Computed values

tetragonal CuRb5O2Te (P4/mmm), at 300 kelvin | r2SCAN+rVV10 | frequency below which phonons contribute 50% of κ_L in 100 nm grains: 37 cm-1 | frequency below which phonons contribute 90% of κ_L in 100 nm grains: 103 cm-1
Na2Pd3O4 (Immm), at 300 K | DFT-r2SCAN | frequency below which phonons contribute 50% of κ_L in 100 nm grains: 111 cm-1 | frequency below which phonons contribute 90% of κ_L in 100 nm grains: 203 cm-1
cubic Bi4Au3Gd3 (I-43d), at 300 kelvin | r2SCAN+rVV10 | frequency below which phonons contribute 50% of κ_L in 100 nm grains: 29 cm-1 | frequency below which phonons contribute 90% of κ_L in 100 nm grains: 83 cm-1
cubic La2SrO4 (Fd-3m), at 600 kelvin | DFT-r2SCAN | frequency below which phonons contribute 50% of κ_L in 100 nm grains: 56 cm-1 | frequency below which phonons contribute 90% of κ_L in 100 nm grains: 134 cm-1
tetragonal GaZn2CuTe4 (I-42m), at 600 kelvin | r2SCAN+rVV10 | frequency below which phonons contribute 50% of κ_L in 100 nm grains: 45 cm-1 | frequency below which phonons contribute 90% of κ_L in 100 nm grains: 92 cm-1
NaEuGeO4 (Pnma), at 300 K | DFT-r2SCAN | frequency below which phonons contribute 50% of κ_L in 100 nm grains: 62 cm-1 | frequency below which phonons contribute 90% of κ_L in 100 nm grains: 148 cm-1
monoclinic ScNbO4 (scandium orthoniobate) (C2/m), at 600 kelvin | DFT-r2SCAN | frequency below which phonons contribute 50% of κ_L in 100 nm grains: 97 cm-1 | frequency below which phonons contribute 90% of κ_L in 100 nm grains: 442 cm-1
LaGeS3 (P21/c), at 600 K | DFT-r2SCAN | frequency below which phonons contribute 50% of κ_L in 100 nm grains: 39 cm-1 | frequency below which phonons contribute 90% of κ_L in 100 nm grains: 92 cm-1
rhombohedral LaGa3B4O12 (R32), at 600 kelvin | DFT-r2SCAN | frequency below which phonons contribute 50% of κ_L in 100 nm grains: 94 cm-1 | frequency below which phonons contribute 90% of κ_L in 100 nm grains: 280 cm-1
monoclinic Au2SeS (Cm), at 300 kelvin | r2SCAN+rVV10 | frequency below which phonons contribute 50% of κ_L in 100 nm grains: 51 cm-1 | frequency below which phonons contribute 90% of κ_L in 100 nm grains: 103 cm-1
Na6WO6 (R-3), at 300 K | DFT-r2SCAN | frequency below which phonons contribute 50% of κ_L in 100 nm grains: 74 cm-1 | frequency below which phonons contribute 90% of κ_L in 100 nm grains: 236 cm-1
AlSiP (P3m1), at 300 K | DFT-r2SCAN | frequency below which phonons contribute 50% of κ_L in 100 nm grains: 154 cm-1 | frequency below which phonons contribute 90% of κ_L in 100 nm grains: 283 cm-1
tetragonal MnMg4Te5 (I-4), at 300 kelvin | r2SCAN+rVV10 | frequency below which phonons contribute 50% of κ_L in 100 nm grains: 45 cm-1 | frequency below which phonons contribute 90% of κ_L in 100 nm grains: 83 cm-1
tetragonal GeTe2 (germanium ditelluride) (I-42d), at 300 kelvin | r2SCAN+rVV10 | frequency below which phonons contribute 50% of κ_L in 100 nm grains: 33 cm-1 | frequency below which phonons contribute 90% of κ_L in 100 nm grains: 85 cm-1
cubic Cr4GeSe8 (F-43m), at 600 kelvin | DFT-r2SCAN | frequency below which phonons contribute 50% of κ_L in 100 nm grains: 47 cm-1 | frequency below which phonons contribute 90% of κ_L in 100 nm grains: 100 cm-1
alpha-calcium zinc phosphate, at 300 kelvin | DFT-r2SCAN | frequency below which phonons contribute 50% of κ_L in 100 nm grains: 50 cm-1 | frequency below which phonons contribute 90% of κ_L in 100 nm grains: 154 cm-1
hexagonal SrBaAs2 (P-62m), at 300 kelvin | r2SCAN+rVV10 | frequency below which phonons contribute 50% of κ_L in 100 nm grains: 52 cm-1 | frequency below which phonons contribute 90% of κ_L in 100 nm grains: 115 cm-1
monoclinic CdCu2SiTeS3 (Cm), at 300 kelvin | DFT-r2SCAN | frequency below which phonons contribute 50% of κ_L in 100 nm grains: 37 cm-1 | frequency below which phonons contribute 90% of κ_L in 100 nm grains: 71 cm-1
NiPtF6 (R-3), at 300 K | r2SCAN+U | frequency below which phonons contribute 50% of κ_L in 100 nm grains: 73 cm-1 | frequency below which phonons contribute 90% of κ_L in 100 nm grains: 188 cm-1
orthorhombic BaB2S6 (Cmce), at 600 kelvin | DFT-r2SCAN | frequency below which phonons contribute 50% of κ_L in 100 nm grains: 69 cm-1 | frequency below which phonons contribute 90% of κ_L in 100 nm grains: 298 cm-1
tetragonal GaCuGeS4 (I-4), at 600 kelvin | DFT-r2SCAN | frequency below which phonons contribute 50% of κ_L in 100 nm grains: 55 cm-1 | frequency below which phonons contribute 90% of κ_L in 100 nm grains: 82 cm-1
monoclinic Gd2Si2O7 (gadolinium disilicate) (P2_1/c), at 600 kelvin | DFT-r2SCAN | frequency below which phonons contribute 50% of κ_L in 100 nm grains: 69 cm-1 | frequency below which phonons contribute 90% of κ_L in 100 nm grains: 445 cm-1
monoclinic GaZnAgS3 (Cm), at 600 kelvin | DFT-r2SCAN | frequency below which phonons contribute 50% of κ_L in 100 nm grains: 49 cm-1 | frequency below which phonons contribute 90% of κ_L in 100 nm grains: 134 cm-1
tetragonal VCaF4 (I4_1md), at 300 kelvin | r2SCAN+U | frequency below which phonons contribute 50% of κ_L in 100 nm grains: 94 cm-1 | frequency below which phonons contribute 90% of κ_L in 100 nm grains: 226 cm-1
trigonal Ge2Te3 (P-31m), at 300 kelvin | r2SCAN+rVV10 | frequency below which phonons contribute 50% of κ_L in 100 nm grains: 34 cm-1 | frequency below which phonons contribute 90% of κ_L in 100 nm grains: 68 cm-1
14H-carborundum, at 600 kelvin | DFT-r2SCAN | frequency below which phonons contribute 50% of κ_L in 100 nm grains: 290 cm-1 | frequency below which phonons contribute 90% of κ_L in 100 nm grains: 477 cm-1
monoclinic V2CrS6 (P2/c), at 300 kelvin | r2SCAN+rVV10 | frequency below which phonons contribute 50% of κ_L in 100 nm grains: 54 cm-1 | frequency below which phonons contribute 90% of κ_L in 100 nm grains: 121 cm-1
rhombohedral PtCa4O6 (R-3c), at 600 kelvin | DFT-r2SCAN | frequency below which phonons contribute 50% of κ_L in 100 nm grains: 82 cm-1 | frequency below which phonons contribute 90% of κ_L in 100 nm grains: 308 cm-1
monoclinic CrMnY2O6 (P2_1/c), at 300 kelvin | r2SCAN+U | frequency below which phonons contribute 50% of κ_L in 100 nm grains: 92 cm-1 | frequency below which phonons contribute 90% of κ_L in 100 nm grains: 303 cm-1
monoclinic HgCu2SiTe3S (Cm), at 300 kelvin | r2SCAN+rVV10 | frequency below which phonons contribute 50% of κ_L in 100 nm grains: 44 cm-1 | frequency below which phonons contribute 90% of κ_L in 100 nm grains: 98 cm-1
monoclinic NbCrCa2O6 (P2_1/c), at 300 kelvin | r2SCAN+U | frequency below which phonons contribute 50% of κ_L in 100 nm grains: 100 cm-1 | frequency below which phonons contribute 90% of κ_L in 100 nm grains: 298 cm-1
LaGaOSe2 (Pca21), at 300 K | DFT-r2SCAN | frequency below which phonons contribute 50% of κ_L in 100 nm grains: 58 cm-1 | frequency below which phonons contribute 90% of κ_L in 100 nm grains: 261 cm-1